First-principles data

Within rev-vdW-DF2//r2SCAN+rVV10, the reaction Mo(cht)(CO)3 → C10H7MoO3* + H* (by C-H scission; Mo(cht)(CO)3 = tricarbonyl(cycloheptatriene)molybdenum) on clean W(110) (surface cell area 1.13 nm²) (remark: not checked against measurements) is found to have a reaction energy (from the separated reactants to the adsorbed products, with the surface annealed) of -6.30 eV.
the gas-phase formation of MoO(SiH3)F3 and HF from MoOF4 and SiH4 by silylation was studied in transition-state theory with Eckart tunneling on PW6B95-D3(BJ)//ωB97X-D3(BJ) (ωB97X-V for some structures) (remark: not checked against measurements), where its log10 of the rate constant in cm³ molecule⁻¹ s⁻¹ (100 °C, high-pressure limit) equals -37.9, its log10 of the rate constant in cm³ molecule⁻¹ s⁻¹ (200 °C, high-pressure limit) equals -32.6, its log10 of the rate constant in cm³ molecule⁻¹ s⁻¹ (300 °C, high-pressure limit) equals -29.0 and its log10 of the rate constant in cm³ molecule⁻¹ s⁻¹ (400 °C, high-pressure limit) equals -26.5.
One Cl2 molecule in hydrogenated amorphous silicon carbonitride (a-SiCN:H, 21 at.% H, Si46N32C26H28 cell) was studied in rev-vdW-DF2 on r2SCAN+rVV10 geometries (remark: not checked against measurements; the glass is a bond-switching model; for the intact gas, which may also react with the glass; in some cells the gas is partly an ion, which semilocal DFT favours), where its solution energy at the lowest site (from the free gas, negative if bound, median over 5 cells) equals -0.31 eV.
aniline adsorbed on bare monoclinic HfO2(-111) (molecular adsorption, coverage 0.76 nm⁻²) was studied in ωB97M-V//r2SCAN+rVV10, where its adsorption energy (negative if bound) equals -1.96 eV.
Within DFT-LDA, tetragonal (P42/nmc) ZrO2 with Ti on 37.5% of the cation sites (stress-free, one quasi-random Zr20Ti12O64 cell) (remark: not checked against measurements; the tetragonal cell is distorted, and is tetragonal only on average) is found to have a shortest edge of the pseudocubic cell of 4.919 Å, a middle edge of the pseudocubic cell of 4.958 Å and a longest edge of the pseudocubic cell of 5.171 Å.
Zirconium interstitial migration in quartz (O2Si) (space group P3221, No. 154) (path: the lowest for long-range travel along one line, charge +2) was studied in GGA-PBEsol (remark: the supercell may bias an open shell's anisotropy; not checked against measurements), where its slope of the migration barrier with tensile biaxial strain in the (001) plane equals -40 meV/%, its slope of the migration barrier with tensile strain under uniaxial stress along [100] (minimum over orientations) equals -38 meV/% and its slope of the migration barrier with tensile strain under uniaxial stress along [100] (maximum over orientations) equals 10 meV/%.
Within r²SCAN, Ta at the Σ5 symmetric tilt grain boundary on the (310) plane with [001] tilt axis in fcc Rh (area per solute atom of 0.91 nm²) (remark: not checked against measurements) is found to have a free-surface segregation energy from a substitutional site in bulk Rh (negative if bound) (solute at its most stable site on either fracture surface) of -0.38 eV.
The reaction Hf(CH3)3* + F* → Hf vacancy + HfF(CH3)3(g) at a top Hf atom (originally bonded to 6 F) on HfF4 (amorphous) (1.39 nm² supercell) was studied in HSE06-D3(BJ)//r2SCAN+rVV10 (remark: not checked against measurements; one site of one small amorphous model), where its desorption energy of the etch product equals 2.32 eV.
the gas-phase ion-pair formation e⁻ + THF → C4H7O⁺ (SMILES [CH]1CCCO1) + H⁻ + e⁻ (parent molecule: tetrahydrofuran) was studied in PBE0-D3(BJ)//ωB97X-D3(BJ) (remark: not checked against measurements), where its thermochemical threshold energy at 0 K equals 9.45 eV.
HfO2:(V,N) in the polar Pca2₁ phase, 3.12% cation-site V and 1.56% anion-site N (mechanically free, single SQS configuration Hf31VO63N, uniform polarization flip, spacer layers turn polar and polar layers turn into spacers) was studied in r2SCAN+rVV10, where its volume per cation site (at the transition state) equals 34.97 Å³ and its calculated band gap (at the transition state) equals 2.78 eV.
Within GGA-PBEsol, a SrTiO3–BaZrO3 perovskite superlattice with (001) orientation (3 and 1 cation planes in turn, stress-free, space group Pc, pseudocubic axes a ≤ b) (remark: the same calculation in PBEsol on the r2SCAN+rVV10 structure missed its lab check) is found to have an optical permittivity along a of 5.46, an optical permittivity along b of 5.46 and an optical permittivity along c of 5.72.
Within RPBE, a supported Sb_5 cluster on bare TiN(111), Ti-terminated (most favorable adsorption geometry found, cluster unreacted with the surface) (remark: the same calculation in r2SCAN+rVV10 missed its lab check; a larger cell may hold a lower, longer shape; the program warned about an electronic state; the slab's magnetism may be an artefact) is found to have a binding energy per atom against isolated adatoms (positive if bound) of -0.07 eV and an energy to detach one atom as an isolated adatom of -0.46 eV.